Relaxed structures from a DFT study of Co(CH2CHCH2)(CO)3 adsorbed on Co(0001)

They can include metastable forms and reference structures, such as a clean host or a free molecule. Learned potentials proposed many of the starting structures, and made any amorphous part.

A slab (C6Co101H5O3, net moment 162.6 μB), relaxed in rev-vdW-DF2 with the first 50 atoms held:
115
Lattice="12.3913 0 0 -6.1956 10.7311 0 0 0 22.5" pbc="T T F"
Co 0 1.431 6
Co 2.478 1.431 6
Co 4.956 1.431 6
Co 7.435 1.431 6
Co 9.913 1.431 6
Co -1.239 3.577 6
Co 1.239 3.577 6
Co 3.717 3.577 6
Co 6.196 3.577 6
Co 8.674 3.577 6
Co -2.478 5.723 6
Co 0 5.723 6
Co 2.478 5.723 6
Co 4.957 5.723 6
Co 7.435 5.723 6
Co -3.717 7.87 6
Co -1.239 7.87 6
Co 1.239 7.87 6
Co 3.717 7.87 6
Co 6.196 7.87 6
Co -4.957 10.016 6
Co -2.478 10.016 6
Co 0 10.016 6
Co 2.478 10.016 6
Co 4.957 10.016 6
Co 1.239 0.715 8.001
Co 3.717 0.715 8.001
Co 6.196 0.715 8.001
Co 8.674 0.715 8.001
Co 11.152 0.715 8.001
Co 0 2.862 8.001
Co 2.478 2.862 8.001
Co 4.957 2.862 8.001
Co 7.435 2.862 8.001
Co 9.913 2.862 8.001
Co -1.239 5.008 8.001
Co 1.239 5.008 8.001
Co 3.717 5.008 8.001
Co 6.196 5.008 8.001
Co 8.674 5.008 8.001
Co -2.478 7.154 8.001
Co 0 7.154 8.001
Co 2.478 7.154 8.001
Co 4.957 7.154 8.001
Co 7.435 7.154 8.001
Co -3.717 9.3 8.001
Co -1.239 9.3 8.001
Co 1.239 9.3 8.001
Co 3.717 9.3 8.001
Co 6.196 9.3 8.001
Co 0.001 1.43 10.037
Co 2.479 1.428 10.034
Co 4.959 1.433 10.041
Co 7.436 1.442 10.048
Co 9.915 1.43 10.039
Co -1.245 3.578 10.039
Co 1.236 3.588 10.046
Co 3.724 3.572 10.04
Co 8.663 3.577 10.046
Co -2.486 5.726 10.033
Co 4.974 5.712 10.008
Co -3.714 7.874 10.032
Co -1.235 7.866 10.041
Co 3.705 7.878 10.012
Co 6.216 7.89 10.012
Co -4.946 10.016 10.03
Co -2.474 10.013 10.042
Co 0.004 10.01 10.038
Co 2.476 10.021 10.045
Co 4.955 10.015 10.035
Co 6.193 3.589 10.076
Co 0.006 5.717 10.054
Co 2.471 5.726 10.067
Co 7.404 5.716 10.073
Co 1.246 7.863 10.054
Co 4.964 7.179 11.896
Co 1.233 0.707 11.974
Co 3.712 0.703 11.973
Co 6.2 0.68 11.959
Co 8.677 0.721 11.98
Co 11.15 0.711 11.977
Co -0.018 2.844 11.967
Co 2.473 2.829 11.952
Co 4.939 2.831 12.015
Co 7.439 2.88 12.027
Co 9.905 2.861 11.975
Co -1.266 5.007 11.97
Co 3.702 4.987 11.988
Co 8.671 5.036 11.963
Co -2.482 7.159 11.975
Co -0.006 7.167 11.977
Co 2.535 7.169 12.045
Co 7.452 7.163 12.017
Co -3.705 9.305 11.982
Co -1.238 9.293 11.983
Co 1.246 9.292 11.984
Co 3.708 9.314 11.975
Co 6.204 9.334 12.036
Co 1.197 4.99 12.051
Co 6.12 5 12.169
C 6.115 7.875 13.259
C 2.803 5.401 13.576
C 6.176 3.514 13.675
H 5.333 2.808 13.931
H 7.15 2.974 13.903
O 1.764 5.013 14.115
Co 4.293 6.354 14.057
C 6.08 4.739 14.474
O 5.999 7.697 14.469
H 7.011 5.301 14.61
C 3.375 7.258 15.25
C 5.031 5.018 15.396
H 4.276 4.243 15.567
O 2.748 7.829 16.03
H 5.312 5.582 16.288
